{"compound": "gas-phase dissociation Ti(allyl)Cl3 → Ti(allyl)Cl2 + Cl", "method": "r2SCAN-D4//ωB97X-D3(BJ)", "remark": "not checked against measurements", "D_0 [eV]": 3.69}
{"compound": "hydrogenated amorphous silicon carbonitride (SiCN:H) with 21% H (modelled as Si46N32C26H28)", "system": "reaction Si-N + HF → Si-F + H-N of one molecule with one Si-N bond, at one 1.81 Å bond picked for a low transition state, with the attacked Si bonded to 2 N and 2 C, and the leaving N to 3 Si at angles of 95° and 130° to the bond, with the molecule beside it, before it reacts", "method": "r2SCAN+rVV10", "remark": "the glass is a bond-switching model", "Si–N distance (attacked atom to leaving atom) [angstrom]": 1.86, "separation between the Si under attack and the incoming molecule's F [angstrom]": 3.18, "d(F_molecule–H_transferred) [angstrom]": 1.05, "distance between the leaving N and the transferred H [angstrom]": 1.42}
{"compound": "Sn-doped rutile TiO2 (1 Sn replacing Ti in 8 formula units)", "system": "(001) film at -2% biaxial strain, space group Immm, the ideal rutile cell's axes a ≤ b, single domain at 0 K and fixed strain", "method": "r2SCAN+rVV10 with PBEsol's Born charges and ε∞", "remark": "this method missed its lab check; functionals disagree over twofold along one direction; functionals give different space groups; undoped rutile TiO2 comes out much too soft", "avg. static dielectric constant κ": 391, "static out-of-plane permittivity": 216, "εa(0)": 479, "zero-frequency dielectric constant for E ∥ b": 479, "total (ionic + electronic) dielectric constant in the c direction": 216}
{"compound": "N on O's site in amorphous In-Ga-Zn oxide (In:Ga:Zn = 2:1:2)", "system": "at an O site originally bonded to Ga at 1.82 Å, In at 2.17 Å, In at 2.27 Å, In at 2.31 Å, Fermi level at the conduction band minimum, against ½N2 and ½O2", "method": "DD-PBE0", "remark": "a learned potential made the glass; not checked against measurements, and a related check on crystals missed; a single hole may be bound too weakly; one site in one model", "defect formation energy E^f[X^q] for q = 0 [eV]": 4.80}
{"compound": "ZnSe", "system": "carbon interstitial", "method": "HSE", "remark": "a lower state may be missing; this method missed its lab check", "lowest stable net charge [e]": -1}
{"compound": "a free-standing (101) film of 8 cation layers cut from polar orthorhombic (Pca21) ZrO2", "system": "polar axis c, in-plane lattice relaxed, with areas as cut, with 1 × (OH⁻ added on the positive face and H⁺ added on the negative face) per 37 Å² cell", "method": "one-shot HSE06 on r2SCAN+rVV10 orbitals and geometries", "remark": "not checked against measurements; sensitive to the arrangement of H; the k-mesh can miss a band edge", "bulk-referenced electron affinity (positive polarization face) [eV]": 1.33, "electron affinity χ of the negatively poled surface, referenced to the bulk conduction band minimum [eV]": 1.42}
{"compound": "Si(001)-2x1:H containing one surface Sb atom, placed at the closest like site that is not a bonded neighbour of the reaction site", "system": "reaction H* + H* → H2(g) (recombinative desorption) at neighbouring atoms of two dimers in one row (Si-H and Si-H), no H on Sb, 2.36 nm² surface cell", "method": "transition-state theory on rev-vdW-DF2//r2SCAN+rVV10", "remark": "r2SCAN+rVV10 missed its lab check on barriers", "log10 of the rate constant in s⁻¹ at 400 °C": -1.3, "log10 of the rate constant in s⁻¹ at 600 °C": 2.3, "log10 of the rate constant in s⁻¹ at 800 °C": 4.5, "log10 of the rate constant in s⁻¹ at 1000 °C": 6.1}
{"compound": "gas-phase dissociative electron attachment e⁻ + CF3C≡CF → CF3 + C2F⁻", "system": "parent molecule: tetrafluoropropyne", "method": "CCSD(T)//ωB97X-D3(BJ)", "remark": "not checked against measurements", "thermodynamic energy threshold E_thr at 0 K [eV]": 2.16}
{"compound": "aqueous oxidation of the Si-Si bond of SiH2(SiH3)-SiH3 (a cluster model of silicon) by H2O2 with F⁻", "system": "multi-step oxidation pathway, 3 extra explicit waters, 1 mol L⁻¹ pre-associated etchant", "method": "r2SCAN-D4/SMD//B3LYP-D4", "remark": "this method missed its lab check", "ΔGRC relative to isolated reactants (T = 25 °C) [kJ mol⁻¹]": 24.2, "Gibbs free energy of the first transition state (Si-O bond formation and 2 H transfers) relative to the separated reactants at 25 °C [kJ mol⁻¹]": 66.8, "Gibbs free energy of the intermediate (bond intact) relative to the separated reactants at 25 °C [kJ mol⁻¹]": 65.5, "Gibbs free energy of TS2 (Si–O bond formation, Si–Si and O–O bond cleavage, 4 H transfers) relative to the separated reactants at 25 °C [kJ mol⁻¹]": 64.4, "product-complex free energy at 25 °C, referenced to the free reactants [kJ mol⁻¹]": -458.2}
{"compound": "one Fe atom on free-standing monolayer 1H-WS2 with a vacancy of one W and three of its S neighbours (cut from the upper face)", "system": "where it lands from above", "method": "r2SCAN+rVV10", "Fe Bader charge [e]": 0.68, "Hirshfeld magnetic moment of Fe [μB]": 2.70, "total spin magnetic moment [μB]": 2, "d_min(Fe–S) [angstrom]": 2.22, "d_min(Fe–W) [angstrom]": 3.01}
{"compound": "H2* + O* → OH* + H* on Mo(321)", "method": "RPBE//rev-vdW-DF2", "energy barrier measured from the isolated adsorbed reactants [eV]": 0.80}
{"compound": "otherwise Cl-covered Si(001)-2×1", "system": "reaction SiH2Cl2(g) → SiHCl2* + H* (dissociative adsorption) at the two atoms of one dimer (bare Si and bare Si), 2.36 nm² cell", "method": "HSE06-D3(BJ)//r2SCAN+rVV10 with a CCSD(T) cluster correction", "remark": "r2SCAN+rVV10 missed its lab check on barriers", "activation energy from the adsorbed state [eV]": 0.52, "transition state energy with respect to the isolated reactants [eV]": -0.15, "barrier for the reverse reaction [eV]": 2.17, "overall activation energy, largest rise from any state to a later one [eV]": 0.52}